stage-1 LiC₆ by r2SCAN + Boltzmann transport (remark: this method missed its lab check) => λa at 295 K, electron mean free path from (ρλ)_a/ρph,a 41.7 nm, electron mean free path in the c direction at 295 K, as the ρλ product over the electron-phonon resistivity 23.1 nm, electron mean free path along [100], weighted by contribution to the current, at 295 K 45.2 nm, λe along c (current-weighted, T = 295 K) 33.7 nm